compound  system  functional  effective coordination number of Zn  mean bond length of Zn [Å]  effective coordination number of Hf  mean bond length of Hf [Å]  effective coordination number of Zr  mean bond length of Zr [Å]
polar orthorhombic (Pca21) Hf0.5Zr0.5O2 with Zn on 3.12% of the cation sites and compensating vacancies on 1.56% of the O sites  clamped to the polar phase's (111) plane at 0% biaxial strain, in its own lowest orientation, one quasi-random Zr16Hf15ZnO63 cell  r2SCAN+rVV10  5.0  2.084  6.7  2.128  6.7  2.144